When Pb5Ge11 in P3m1 ((0001) biaxial strain, ε∥ = +3%, ε⊥ = 0) is calculated with PBEsol (remark: doubtful: the k-mesh, or the interpolation on it, may be too coarse), the density of states within about 0.4 eV of the Fermi energy is 0.224 states/eV per atom. We ran PBEsol on CdCuZnTe3 in Imm2 and found that its V/N is 29 Å³/atom. When BaLi2Se2 in I4/mmm is calculated with r2SCAN, the VRH shear modulus G is 23.89 GPa, the VRH Young's modulus is 59.69 GPa, the elastic stiffness constant C11 is 89.87 GPa, the elastic stiffness constant C12 is 8.63 GPa and the elastic stiffness constant C13 is 22.21 GPa. We ran PBEsol on Zn2SeTe in R3m (+2.4% (0001) biaxial strain) and found that its lattice constant a is 4.240 Å, its c lattice constant is 79.82 Å, its mass density is 5.408 g/cm³, its average distance from each atom to its closest neighbor is 2.518 Å, its minimum first-shell coordination distance d_min of Te is 2.611 Å and its maximum first-shell Te–neighbour separation r_max is 2.631 Å. When 312 MAX phase Ti3C2Ge ((0001) biaxial strain, ε∥ = +1.5%, ε⊥ = 0) is calculated with PBE, the density of states within about 0.4 eV of the Fermi energy is 0.312 states/eV per atom. We ran LDA on SnSi5 in Imm2 and found that its formation enthalpy is 0.1 eV/atom. When GaY2BN4 in Pm is calculated with r2SCAN, the electron band mass is 0.92 m0. When CdInS2Cl in P2/m is calculated with WC, the formation enthalpy is -0.6 eV/atom.